Calculated properties

formula, system, theory, shortest bond from adsorbate Mo to surface Mo [Å], "shortest interfacial C–Mo bond, adsorbate C to surface Mo [Å]", "shortest interfacial H–Mo bond, adsorbate H to surface Mo [Å]", "shortest interfacial O–Mo bond, adsorbate O to surface Mo [Å]", longest carbon-carbon bond length in the adsorbate [Å], "r_max(Mo–O), adsorbate-internal bonds [Å]"
MoO2(acac)2 adsorbed on Mo(110) precovered with 5.7 CH3 per nm², "1.75 nm² cell, acac: acetylacetonate", rev-vdW-DF2, 2.61, 2.24, 2.14, 2.05, 1.54, 2.22